Sr2CuO3 (Immm, no. 71), Sc replacing Cu, substituted fraction x = 1/5 by r2SCAN+SOC (remark: doubtful: the average over energy may be far from the value at the Fermi level itself, and can even change the other way) -> N(E) within ~0.4 eV of E_F 0.186 states/eV per atom
Ca3Cu (P4/mmm, no. 123) by GGA-PBEsol -> N(E) within ~0.4 eV of E_F 0.927 states/eV per atom